Simulation summary

With SevenNet-l3i5 (machine-learned potential), we obtain for trigonal CaGeSeO6 (space group P312, #149) a formation energy of -1.59 eV per atom.

With LDA, we obtain for monoclinic ordered In0.5Ga0.5Cl3 (space group C2, #5) a formation energy of -1.31 eV per atom.

With HSE06, we obtain for tetragonal intermetallic Ti5Pt4Au (space group P4/mmm, #123) a formation energy of -0.85 eV per atom.

With r²SCAN, we obtain for trigonal hafnium platinum selenide Hf3PtSe8 (space group P-3m1, #164) (remark: doubtful: it includes the strain energy of another functional's geometry) a formation energy of -1.28 eV per atom.

With mBEEF, we obtain for BaSc2Se4O12 (space group P-1) (remark: doubtful: it includes the strain energy of another functional's geometry) a formation energy of -2.11 eV per atom.

With LDA, we obtain for tetragonal potassium platinum silver oxide K5PtAgO2 (space group P4/mmm, #123) (remark: doubtful: it includes the strain energy of another functional's geometry) a formation energy of -0.74 eV per atom.

Calculations on hexagonal lanthanum copper tin sulfide La3CuSnS7 (space group P63, #173) with HSE06 yield a formation energy of -1.74 eV per atom.

Calculations on BaSi7P10 (space group P1) with SCAN (remark: doubtful: it includes the strain energy of another functional's geometry) yield a formation energy of -0.37 eV per atom.

Calculations on tetragonal intermetallic Sc3ZrIr2Rh2 (space group P4mm, #99) with PBEsol yield a formation energy of -0.95 eV per atom.

Calculations on tetragonal intermetallic MoCo3Pt4 (space group I4/mmm, #139) with LAK yield a formation energy of -0.22 eV per atom.

With r²SCAN, we obtain for tetragonal intermetallic V2CrIr9 (space group P4/mmm, #123) a formation energy of -0.43 eV per atom.

Calculations on trigonal Pt2Hf2Se7Te (space group P3m1, #156) with rev-vdW-DF2 yield a formation energy of -0.84 eV per atom.

With PBEsol, we obtain for hexagonal intermetallic UFeAl (space group P-62m, #189) a formation energy of -0.16 eV per atom. As measured, it has a formation enthalpy of -74.1 kJ/mol (high-temperature calorimetry).

With WC, we obtain for tetragonal strontium nickel ruthenium germanide SrNiRuGe2 (space group I-4m2, #119) (remark: doubtful: it includes the strain energy of another functional's geometry) a formation energy of -0.52 eV per atom.

With r²SCAN+rVV10, we obtain for C8H6Cl2N2 (space group Pca21) (remark: doubtful: it includes the strain energy of another functional's geometry) a formation energy of -0.13 eV per atom.

With PET-MAD-S 1.6 (machine-learned potential), we obtain for hexagonal Ta6SiC2 (space group P-6, #174) a formation energy of -0.25 eV per atom.

With WC, we obtain for orthorhombic Li3SbTe4 (space group Cmmm, #65) (remark: doubtful: it includes the strain energy of another functional's geometry) a formation energy of -0.53 eV per atom.

Calculations on monoclinic intermetallic CuAu6In2 (space group C2/m, #12) with BLYP (remark: doubtful: it includes the strain energy of another functional's geometry) yield a formation energy of 0.04 eV per atom.

With MACE-MPA-0 (machine-learned potential), we obtain for tetragonal barium aluminum hafnium oxide BaAl2HfO6 (space group P4/mmm, #123) a formation energy of -2.97 eV per atom.

Calculations on trigonal Ti3CrC2N2 (space group P3m1, #156) with r²SCAN+rVV10 yield a formation energy of -0.87 eV per atom.

Calculations on AgAu3Ga4O8 (space group R-3m) with r²SCAN+D3(BJ) (remark: doubtful: it includes the strain energy of another functional's geometry) yield a formation energy of -1.42 eV per atom.

Calculations on tetragonal intermetallic Ta2Pb (space group I4/mmm, #139) with PBEsol yield a formation energy of 0.30 eV per atom.

With LAK, we obtain for monoclinic ordered Sn1.5Si1.5P4 (space group Pm, #6) (remark: doubtful: it includes the strain energy of another functional's geometry) a formation energy of 0.13 eV per atom.

With PBEsol, we obtain for orthorhombic barium cobalt copper silicide Ba4CoCuSi6 (space group Fmm2, #42) a formation energy of -0.42 eV per atom.